At the r²SCAN level, the (10-11) surface of ZrTa2Ir2Ga2 (R-3m) (3.7 Å film) shows an average nearest-neighbor distance of 2.587 Å, an extent of the slab's atomic coordinates along the surface normal of 2.720 Å and a minimum atomic pair distance r_min of 2.530 Å.

According to PBEsol, an AcTlSe2(11-20) slab (R-3m, no. 166) (thickness t = 9.0 Å) has a calculated minimum direct energy gap of 1.768 eV.

At the PBEsol level, a film, in (11-20) orientation, of SrBiO3 (around 12 Å in thickness, indices relative to the ordered structure's axes, outermost O exchanged for S) shows a conduction band minimum below the vacuum level of 5.24 eV.

According to r²SCAN, AgCr4AlS8 (F-43m, no. 216) (remark: not the ground state) has a largest local spin magnetic moment μ_spin of 2.902 μB.

At the PBEsol level, cadmium substituting for indium in Ba5Pt2In (Fmmm, no. 69) (1-in-4 replacement) shows a substitution energy of 0.40 eV.

At the r²SCAN level, nitrogen substituting for carbon in Ta3Al2C (P4132, no. 213) (1-in-4 replacement) (remark: doubtful) shows a substitution energy of -1.22 eV.

At the HSE06 level, a lead zirconium oxide(010) slab (P21/c, no. 14) (thickness t = 11.1 Å) shows an ionization potential (IP) of 5.62 eV.

At the r²SCAN level, gold substituting for aluminum in chalcopyrite copper aluminium ditelluride (1-in-10 replacement) shows a length of lattice vector a of 6.043 Å, a c-axis lattice parameter of 12.00 Å, an average distance from the dopant site to its 4 nearest neighbors of 2.702 Å and a per-atom volume change ΔV/V_0 of -0.004 %.

According to r²SCAN+rVV10, the (10-10) surface of Ti6Pb2O (P-3m1) (20.6 Å film) has a work function of 4.15 eV.

According to TASK, Cs2SCl4Br2 (I4/mmm, no. 139) has a calculated minimum direct energy gap of 2.813 eV.

According to PBEsol, Na5AuBrCl3 (Cm, no. 8) (remark: doubtful) has a m_e* of 0.57 mₑ.

According to PBEsol, a Rh2Pt7(10-10) slab (P-31m, no. 162) (thickness t = 8.2 Å) has a γ_surf of 2.45 J m-2.

According to PBEsol+SOC, a CoPt3Ni2(010) slab (Cmmm, no. 65) (thickness t = 5.7 Å) has a work function of 5.35 eV.

At the LDA level, mercury substituting for aluminum in AuAlS2 (Ibam, no. 72) (1-in-8 replacement) shows a calculated widest gap in the density of states around E_F of 1.248 eV and a calculated HOMO-LUMO energy gap ΔE_HL of 0.000 eV.

At the HSE06 level, ordered Sn0.25Ge0.75O2 (C2, no. 5) shows a length of lattice vector a of 7.288 Å, a lattice parameter b of 7.283 Å and a c-axis lattice parameter of 7.502 Å.

At the r²SCAN+D3(BJ)-ATM level, a MgCdSeTe(010) slab (Cc, no. 9) (thickness t = 17.6 Å) shows a calculated E_g of 2.28 eV.